Simulation summary

Crystal & Space group & Case & Method & Remark & Surface energy [J/m^2] \\
\hline
CoRhMgSi & F-43m & (110) face, thickness t = 6.2 Å & PBEsol & - & 1.65 \\
NiLa$_5$Te$_2$ & Pbam & (010) face, thickness t = 18.8 Å & LDA & doubtful: it includes the strain energy of another functional's geometry & 0.85 \\
BaAs$_3$ & P2$_1$/c & (100) face, thickness t = 12.9 Å & PBEsol & - & 0.38 \\
AgP$_3$O$_8$ & C2/m & (110) face, thickness t = 12.3 Å & HSE06 & - & 1.32 \\
LaAuAsH & P3m1 & (11-20) surface, 13.0 Å film & HSE06 & doubtful: it includes the strain energy of another functional's geometry & 0.70 \\
Ni3Au2In2 & R-3m & (0001) surface, 20.0 Å film & HSEsol & doubtful: it includes the strain energy of another functional's geometry & 1.23 \\
Ba2Si3O8 & P21/c & (100) surface, 12.4 Å film & r2SCAN+D4 & doubtful: it includes the strain energy of another functional's geometry & 0.76 \\
Sn$_4$Ni$_3$ & R-3m & (10-11) face, thickness t = 10.5 Å & SevenNet-0 (machine-learned potential) & - & 0.62 \\
Pd$_2$Ca$_2$Sr & P4/mbm & (100) face, thickness t = 3.9 Å & TM & doubtful: it includes the strain energy of another functional's geometry & 0.82 \\
WHf$_2$Si$_2$ & P4/mbm & (101) face, thickness t = 13.0 Å & SevenNet-l3i5 (machine-learned potential) & - & 2.32 \\
Zn$_2$Hg$_2$STe$_3$ & Cm & (010) face, thickness t = 6.5 Å & PBEsol & - & 0.21 \\
PtCo & R3m & (11-20) face, thickness t = 4.0 Å & PBEsol & - & 2.42 \\
BiInMg$_2$ & Pmmn & (100) face, thickness t = 10.6 Å & vdW-DF3-opt1 & doubtful: it includes the strain energy of another functional's geometry & 0.41 \\
NiPt$_4$Co & P4/mmm & (110) face, thickness t = 5.7 Å & AM05 & doubtful: it includes the strain energy of another functional's geometry & 2.59 \\
Zn$_2$Cu$_4$Y$_3$ & C2/m & (010) face, thickness t = 6.4 Å & HSE06 & doubtful: it includes the strain energy of another functional's geometry & 1.24 \\
YScTe3 & P21/m & (010) surface, 8.4 Å film & HSE06 & - & 0.51 \\